First-principles data

* alpha-quartz SiO2 (space group #154), Hf_Si-F_O complex, total spin moment of 0 μB in the +1 charge state and 1 μB in the 0 charge state, with a metastable structure in the 0 charge state: hybrid DFT (HSE06) (remark: it has rearranged away from the named sites; one charge is never the lowest (negative U); one vibration describes it poorly; from an extrapolated curve; such values missed their lab check) Huang–Rhys factor S for relaxation in charge state 0 from the geometry of charge state +1 100